Calculated properties

We ran HSE06 on the (110) face of tetragonal PdNiCu (I4mm) (t$_{film}$ = 3.7 Å) and found that its computed energy gap is 0.00 eV. We ran HSE06@PBE on orthorhombic Pb$_{2}$CdS$_{3}$ (Immm) and found that its computed energy gap is 1.09 eV. We ran PBEsol on the (100) surface of CaMg2Cu2 (I4/mmm) (8.3 Å film) and found that its computed energy gap is 0.00 eV. We ran r2SCAN on tetragonal Ti$_{2}$Mn$_{2}$VFeAl$_{2}$ (P-4m2) (remark: doubtful) and found that its computed energy gap is 0.00 eV. When the (110) face of monoclinic Ge$_{2}$Si$_{3}$ (C2/c) (d$_{slab}$ = 14.0 Å, hydrogen termination) is calculated with r2SCAN, the computed energy gap is 1.19 eV. We ran HSE06 on the (110) face of cubic ZrRhCuIn (F-43m) (t$_{film}$ = 6.8 Å) and found that its computed energy gap is 0.00 eV. When In6TeSe3S4 (P1) is calculated with PBEsol, the computed energy gap is 0.00 eV. We ran SCAN+rVV10 on the (110) face of orthorhombic YSc$_{4}$Hf (Amm2) (t$_{film}$ = 8.3 Å) and found that its computed energy gap is 0.00 eV. When the (001) face of tetragonal TiMnSb (P4/nmm) (t$_{film}$ = 18.1 Å) is calculated with WC, the computed energy gap is 0.00 eV. We ran HSEsol on the (10-10) face of hexagonal Fe$_{6}$SiGe$_{2}$ (P-62m) (t$_{film}$ = 22.3 Å) and found that its computed energy gap is 0.00 eV. When bulk ScPt (CsCl type, Pm-3m) is measured, the band gap is 0 eV (a metal, no gap). We ran HSE06 on the (110) face of B2 ScPt (Pm-3m) (t$_{film}$ = 11.5 Å) and found that its computed energy gap is 0.00 eV. When tetragonal TaNb$_{4}$Ge$_{3}$ (I4/mcm) is calculated with HSE06, the computed energy gap is 0.00 eV. When a (101) film of Mg$_{3}$AuAg$_{2}$ (slab thickness ca. 9 Å, Miller indices {310} referred to the underlying cubic lattice) is calculated with HSE06, the computed energy gap is 0.00 eV. When monoclinic Ti$_{2}$Te$_{3}$Se$_{3}$ (Pm) is calculated with HSE06+D3(BJ), the computed energy gap is 0.00 eV. We ran HSEsol on the (100) face of orthorhombic RhAsTe (Pca2$_{1}$) (t$_{film}$ = 9.2 Å) and found that its computed energy gap is 0.39 eV. When monoclinic AlNb$_{2}$W$_{5}$ (Pm) is calculated with r2SCAN, the computed energy gap is 0.00 eV.